Computed values

Q: What does r2SCAN+rVV10 give for MgAl2O4(111) (Fd-3m) on a ScAl3N4(010) (Cm) [wurtzite (11-20)] substrate?
A: The ideal work of separation is 2.53 J/m^2, the closest atomic contact across the interface is 1.76 Å and the interface dipole Δ is -1.59 eV.

Q: What does r2SCAN+rVV10 give for SrTiO3(100) (Pm-3m) on a Ba3Nb2O8(01-12) (R-3m) substrate?
A: The ideal work of separation is 1.25 J/m^2, the closest atomic contact across the interface is 1.92 Å and the interface dipole Δ is 0.933 eV.

Task: estimate the r2SCAN+rVV10 result for Fm-3m NaCl(100) on Pm-3m CsPbCl3(100).
Answer: ideal work of separation 0.359 J/m^2, closest atomic contact across the interface 2.94 Å and interface dipole Δ -0.130 eV

Q: What does r2SCAN+rVV10 give for P4/nmm PbBrF(001) on Fm-3m PbS(100)?
A: The ideal work of separation is 0.334 J/m^2, the closest atomic contact across the interface is 3.28 Å and the interface dipole Δ is -0.208 eV.

Task: estimate the r2SCAN+rVV10 result for P-3m1 MgCl2(0001) on Pnnm CaBr2(110).
Answer: ideal work of separation 0.113 J/m^2, closest atomic contact across the interface 3.45 Å and interface dipole Δ 0.00144 eV

Q: What does r2SCAN+rVV10 give for Sr(10-10) (P63/mmc) on a Pd5B2(201) (C2/c) substrate, lattice match 3?
A: The ideal work of separation is 2.45 J/m^2, the closest atomic contact across the interface is 2.81 Å and the ΔΦ (Sr relative to Pd5B2) is -2.02 eV.

Q: What does r2SCAN+rVV10 give for SrCl2(111) (Fm-3m) on a Ba2Bi2O5(10-1) (P21/c) substrate?
A: The ideal work of separation is 0.316 J/m^2, the closest atomic contact across the interface is 2.47 Å and the interface dipole Δ is 1.02 eV.

Task: estimate the r2SCAN+rVV10 result for Al(110) (Fm-3m) on a Ga2AsP(100) (P-4m2) [zincblende (110)] substrate (remark: this method failed a lab check: work of separation).
Answer: ideal work of separation 1.24 J/m^2

Q: What does r2SCAN+rVV10 give for Fm-3m NaCl(100) on R3m CsGeI3(11-20)?
A: The ideal work of separation is 0.100 J/m^2, the closest atomic contact across the interface is 3.42 Å and the interface dipole Δ is 0.0335 eV.

Task: estimate the r2SCAN+rVV10 result for AlGa3N4(010) (Cm) [wurtzite (11-20)] on a Ga2O3(01-12) (R-3c) substrate.
Answer: ideal work of separation 3.24 J/m^2, closest atomic contact across the interface 1.82 Å and interface dipole Δ -0.378 eV

Q: What does r2SCAN+rVV10 give for ZnF2(101) (P42/mnm) on a La4Ti3O12(01-12) (R-3) substrate, lattice match 2?
A: The ideal work of separation is 1.68 J/m^2, the closest atomic contact across the interface is 1.92 Å and the interface dipole Δ is 3.04 eV.

Q: What does r2SCAN+rVV10 give for BiTaO4(100) (Pnna) on a SrCaSi(101) (Pnma) substrate?
A: The ideal work of separation is 2.20 J/m^2, the closest atomic contact across the interface is 2.20 Å and the interface dipole Δ is 1.16 eV.

Q: What does r2SCAN+rVV10 give for ZnF2(100) (P42/mnm) on a Te2O5(100) (P21) substrate, lattice match 2?
A: The ideal work of separation is 1.11 J/m^2, the closest atomic contact across the interface is 1.87 Å and the interface dipole Δ is -0.387 eV.

Q: What does r2SCAN+rVV10 give for Ir(110) (Fm-3m) on a HfIr3(110) (Pm-3m) substrate, lattice match 3?
A: The ideal work of separation is 7.02 J/m^2, the closest atomic contact across the interface is 2.66 Å and the ΔΦ (Ir relative to HfIr3) is 0.203 eV.

Task: estimate the r2SCAN+rVV10 result for Fm-3m Al(111) on R-3 NiTiO3(0001) (remark: this method failed a lab check: work of separation).
Answer: ideal work of separation 3.69 J/m^2

Q: What does r2SCAN+rVV10 give for Cu(100) (Fm-3m) on a Co(100) (Fm-3m) substrate, lattice match 2?
A: The ideal work of separation is 4.41 J/m^2, the closest atomic contact across the interface is 2.53 Å and the ΔΦ (Cu relative to Co) is 0.157 eV.

Q: What does r2SCAN+rVV10 give for InP(110) (F-43m) on a CaSnO3(010) (Pnma) substrate?
A: The ideal work of separation is 0.956 J/m^2, the closest atomic contact across the interface is 1.65 Å and the interface dipole Δ is 0.331 eV.

Task: estimate the r2SCAN+rVV10 result for P42/mnm MgF2(110) on Pnma YCuS2(100), fit 2.
Answer: ideal work of separation 0.386 J/m^2, closest atomic contact across the interface 2.28 Å and interface dipole Δ -0.0868 eV

Task: estimate the r2SCAN+rVV10 result for F-43m ZnS(100) on R-3m NaN3(01-12).
Answer: ideal work of separation 0.463 J/m^2, closest atomic contact across the interface 2.17 Å and interface dipole Δ 1.50 eV

Q: What does r2SCAN+rVV10 give for ScSe(100) (Fm-3m) on a Ru(10-10) (P63/mmc) substrate?
A: The ideal work of separation is 2.85 J/m^2, the closest atomic contact across the interface is 2.47 Å and the ΔΦ (ScSe relative to Ru) is -1.87 eV.

Q: What does r2SCAN+rVV10 give for P63/mmc BN(0001) on I-42d CuGaS2(101)?
A: The ideal work of separation is 0.268 J/m^2, the closest atomic contact across the interface is 3.12 Å and the interface dipole Δ is -0.255 eV.

Q: What does r2SCAN+rVV10 give for KAlF4(001) (P4/mbm) on a CuBS2(101) (I-42d) substrate?
A: The ideal work of separation is 0.285 J/m^2, the closest atomic contact across the interface is 2.18 Å and the interface dipole Δ is -1.65 eV.

Q: What does r2SCAN+rVV10 give for Fm-3m SrF2(111) on P63/m Ca5P3O12F(11-20)?
A: The ideal work of separation is 0.646 J/m^2, the closest atomic contact across the interface is 2.30 Å and the interface dipole Δ is 0.628 eV.

Q: What does r2SCAN+rVV10 give for LiI(110) (Fm-3m) on a GeTe(11-20) (R3m) substrate?
A: The ideal work of separation is 0.541 J/m^2, the closest atomic contact across the interface is 2.99 Å and the interface dipole Δ is -0.401 eV.

Task: estimate the r2SCAN+rVV10 result for GaN(10-10) (P63mc) on a BeO(10-10) (P63mc) substrate, lattice match 3.
Answer: ideal work of separation 0.814 J/m^2, closest atomic contact across the interface 1.79 Å and interface dipole Δ 0.349 eV

Task: estimate the r2SCAN+rVV10 result for LuMg(100) (Pm-3m) on a CaSe(100) (Fm-3m) substrate (remark: this method failed a lab check: work of separation).
Answer: ideal work of separation 0.827 J/m^2

Task: estimate the r2SCAN+rVV10 result for Fm-3m CaO(100) on C2/c Lu2SiO5(20-1).
Answer: ideal work of separation 0.884 J/m^2, closest atomic contact across the interface 2.18 Å and interface dipole Δ -1.56 eV

Task: estimate the r2SCAN+rVV10 result for SrF2(111) (Fm-3m) on a CaMg2N2(0001) (P-3m1) substrate.
Answer: ideal work of separation 0.369 J/m^2, closest atomic contact across the interface 2.26 Å and interface dipole Δ -0.937 eV

Q: What does r2SCAN+rVV10 give for CaF2(110) (Fm-3m) on a Ga2AsP(112) (P-4m2) [zincblende (110)] substrate, lattice match 2?
A: The ideal work of separation is 0.771 J/m^2, the closest atomic contact across the interface is 2.02 Å and the interface dipole Δ is -2.21 eV.

Task: estimate the r2SCAN+rVV10 result for La2Hf2O7(110) (Fd-3m) on a CuInS2(110) (I-42d) substrate.
Answer: ideal work of separation 0.738 J/m^2, closest atomic contact across the interface 2.09 Å and interface dipole Δ -1.78 eV

Q: What does r2SCAN+rVV10 give for R-3m GeSb2Te4(0001) on Immm K2PtS2(013)?
A: The ideal work of separation is 0.485 J/m^2, the closest atomic contact across the interface is 3.14 Å and the interface dipole Δ is 0.965 eV.

Q: What does r2SCAN+rVV10 give for CaO(100) (Fm-3m) on a Sr3SiO(010) (Pnma) substrate, lattice match 2?
A: The ideal work of separation is 0.595 J/m^2, the closest atomic contact across the interface is 2.31 Å and the interface dipole Δ is -0.614 eV.